Simulation summary

MnCdTe$_2$ in R3m, (11$\bar{2}$0) surface plane, 9.2 Å film; DFT (PBE) (remark: not the ground state); CBM depth below vacuum: 4.26 eV
Sb2Se3, sheet; HSE06+D3(BJ); CBM depth below vacuum: 4.72 eV
MoWSSe$_3$ in Cm, freestanding sheet, 2 layers; PBE+D3(BJ) (remark: doubtful); CBM depth below vacuum: 4.20 eV
Hg$_5$Se$_2$Te$_3$ in R3m, (11$\bar{2}$0) surface plane, 9.2 Å film; DFT (PBE); CBM depth below vacuum: 4.46 eV
monoclinic zirconia in P2$_1$/c, (001) surface plane, 8.0 Å film; DFT (PBE); CBM depth below vacuum: 3.18 eV; vs expt.: ZrO2 (phase not stated): electron affinity = 2.07 eV
Al$_4$GeO$_8$ in C2/m, (001) surface plane, 15.2 Å film; HSE06@PBE; CBM depth below vacuum: 3.95 eV
Ga$_4$InP$_3$As$_2$ in R3m, (11$\bar{2}$0) surface plane, 8.0 Å film; DFT (PBE); CBM depth below vacuum: 3.93 eV
In2Sb6Se6TeS5, sheet; HSEsol (remark: doubtful); CBM depth below vacuum: 4.41 eV
Cd$_4$S$_2$SeTe in Cm, (010) surface plane, 4.3 Å film; DFT (PBEsol); CBM depth below vacuum: 3.61 eV
MoSeTe in Pm, freestanding sheet, 1 layer; rSCAN; CBM depth below vacuum: 3.76 eV
boron phosphide (BP) in P6$_3$/mmc, freestanding sheet, 4 layers; HSE06 hybrid DFT; CBM depth below vacuum: 4.86 eV
AgLaO$_2$ in R$\bar{3}$m, (11$\bar{2}$0) surface plane, 7.7 Å film; DFT (PBE); CBM depth below vacuum: 1.85 eV
zinc-blende SiGe in F-43m, (110) surface, 7.8 Å film, hydrogen-capped; r2SCAN meta-GGA; CBM depth below vacuum: 3.26 eV
GaInTe$_2$ in P6$_3$mc, freestanding sheet, 3 layers; r²SCAN+rVV10 (remark: doubtful); CBM depth below vacuum: 4.03 eV
scotlandite (lead sulfite), (010) surface plane, 10.6 Å film; DFT (PBE); CBM depth below vacuum: 3.00 eV
Al2TeSe, neutral Te vacancy in a sheet, 36-atom cell; PBE+D3(BJ) (remark: doubtful); CBM depth below vacuum: 4.25 eV
α-quartz germanium dioxide in P3$_2$21, (0001) surface plane, 19.0 Å film; r2SCAN meta-GGA; CBM depth below vacuum: 4.53 eV
KRbCl$_2$ in R$\bar{3}$m, (11$\bar{2}$0) surface plane, 11.3 Å film; PBE+D3(BJ); CBM depth below vacuum: 1.38 eV
monoclinic sodium hydroxide, (010) surface plane, 6.7 Å film; DFT (PBE); CBM depth below vacuum: 1.38 eV
CoCs$_3$F$_6$ in Fm$\bar{3}$m, (110) surface plane, 10.2 Å film; r2SCAN meta-GGA (remark: not the ground state; doubtful: the run may have ended in a false, metastable or unconverged electronic or spin state); CBM depth below vacuum: 4.40 eV
indium monosulfide (InS) in P6$_3$/mmc, freestanding sheet, 3 layers; PBEsol+D3(BJ); CBM depth below vacuum: 4.87 eV
InAlS3 in R-3, (10-10) surface, 3.7 Å film; DFT-LDA; CBM depth below vacuum: 4.78 eV
Cd2AsPO6, sheet; PBE+SOC (remark: doubtful); CBM depth below vacuum: 6.06 eV
HZO (HfZrO$_4$) in Pmmn, (010) surface plane, 7.1 Å film; PBE0@PBE; CBM depth below vacuum: 1.24 eV
strontium sulfide (SrS), (110) thin film, about 8 Å thick, with Sn for the outermost Sr; DFT (PBEsol); CBM depth below vacuum: 4.27 eV
CdHgTe2 in Pmc21, (110) surface, 8.0 Å film; r2SCAN meta-GGA; CBM depth below vacuum: 4.00 eV
GeSb$_2$Se$_2$Te$_2$, freestanding sheet; DFT (PBE) (remark: doubtful); CBM depth below vacuum: 5.16 eV
In3Ga2As4Sb in Imm2, (100) surface, 8.5 Å film; DFT (PBEsol); CBM depth below vacuum: 4.01 eV
CuPt-ordered GaInAs$_2$, (11$\bar{2}$0) surface plane, 10.4 Å film; r2SCAN meta-GGA; CBM depth below vacuum: 4.07 eV
CdAs, (010) film, about 8 Å thick; r2SCAN meta-GGA; CBM depth below vacuum: 3.79 eV
GaTiCl$_6$, neutral titanium-site vacancy ($\mathrm{V_{Ti}}$) in a sheet, 32-atom cell; DFT (PBEsol); CBM depth below vacuum: 5.74 eV
h-BN-type magnesium oxide, (11$\bar{2}$0) surface plane, 8.7 Å film; DFT (PBE); CBM depth below vacuum: 2.19 eV; vs expt.: MgO (Fm-3m): electron affinity = 1 eV